Computed values

Formula, Symmetry, System, Method, Remark, Isotropic ¹¹⁹Sn hyperfine coupling a [MHz], Axial ¹¹⁹Sn hyperfine coupling b (A∥ = a + 2b) [MHz]
rutile tin dioxide, P42/mnm, "Sb_Sn–N_O pair, charge +1, spin 1/2, about Cs symmetry, nucleus: Sn with 5 O at 2.02 to 2.07 Å and 1 N at 2.14 Å, 2.14 Å from the atom with the most spin", DFT-HSE06, the isotropic part lacks core polarization, 238, 8.33